We ran evGW0@r2SCAN on Sr2CdH6 (Fm-3m) and found that its theoretical energy band gap is 2.87 eV.
Measurements on unstrained LaCuOSe (ZrCuSiAs type, P4/nmm) find a band gap of 2.8 eV. When LaCuOSe (P4/nmm) (on the lattice of LaCuOTe) is calculated with r²SCAN, the theoretical energy band gap is 1.42 eV.
We ran rVV10 on GaAl3N3Bi (P3m1) and found that its theoretical energy band gap is 0.00 eV.
We ran vdW-DF3-opt1 on Mg3Hf3Ir3In2Ga (Imm2) and found that its theoretical energy band gap is 0.75 eV.
When unstrained InSe (γ, R3m) is measured, the band gap is 1.29 eV. When γ-InSe (R3m) (-2% uniaxial strain along [1-100]) is calculated with LDA, the theoretical energy band gap is 0.37 eV.
We ran r²SCAN on AgSnSb (Ima2) and found that its theoretical energy band gap is 0.00 eV.
When CaMgAu<sub>2</sub>Ga (I-4m2) is calculated with r2SCAN+SOC, the theoretical energy band gap is 0.00 eV.
When ZnTa<sub>3</sub>B<sub>8</sub> (P6/mmm) (on the lattice of MgTa3B8) is calculated with r2SCAN+SOC, the theoretical energy band gap is 0.00 eV.
When Sc<sub>4</sub>SnO<sub>2</sub>Se (P-6m2) is calculated with HSE06, the theoretical energy band gap is 0.00 eV.
We ran HSE06+D3(BJ) on LaH<sub>2</sub>I (R-3m) and found that its theoretical energy band gap is 3.03 eV.
In the lab, unstrained YN (Fm-3m) shows a band gap of 1.5 eV. When rock-salt YN (Fm-3m) (-1.5% uniaxial strain along [001]) is calculated with r²SCAN, the theoretical energy band gap is 0.47 eV.
We ran r2SCAN+D3(BJ) on ordered Zr<sub>0.5</sub>Ti<sub>0.5</sub>S<sub>3</sub> (Pm) and found that its theoretical energy band gap is 0.88 eV.
When Y<sub>2</sub>PdAg (P4/mmm) (-1% biaxial strain in the (110) plane) is calculated with HSE06, the theoretical energy band gap is 0.00 eV.
We ran rVV10+U on TiVSn<sub>2</sub>O<sub>8</sub> (Immm) and found that its theoretical energy band gap is 1.90 eV.
When Ag<sub>4</sub>OSe (P4mm) is calculated with HSE06, the theoretical energy band gap is 1.82 eV.
When Mo<sub>4</sub>RuAlN<sub>2</sub> (P-6m2) (on the lattice of Ti4RuAlN2) is calculated with PBEsol, the theoretical energy band gap is 0.00 eV.
When HfNbInAl (P4mm) is calculated with r²SCAN, the theoretical energy band gap is 0.00 eV.
When KLi<sub>2</sub>SbSe<sub>2</sub>S<sub>2</sub> (Fmm2) is calculated with DD-PBE0, the theoretical energy band gap is 3.27 eV.
We ran r²SCAN on Ir2PtZn4 (Cmmm) and found that its theoretical energy band gap is 0.00 eV.
When Ba2Zn (Amm2) (on the lattice of Ba2Au) is calculated with HSE06, the theoretical energy band gap is 0.00 eV.
When HfNi<sub>5</sub> (Cmmm) (+1.5% biaxial strain in the (100) plane) is calculated with r2SCAN+SOC, the theoretical energy band gap is 0.00 eV.
When LaTeBr (P4/nmm) is calculated with revTPSS, the theoretical energy band gap is 0.58 eV.
We ran LAK on AlB<sub>4</sub>As<sub>5</sub> (R3m) and found that its theoretical energy band gap is 0.48 eV.
When In2Ga4P3Sb3 (P3m1) is calculated with HSE06, the theoretical energy band gap is 0.27 eV.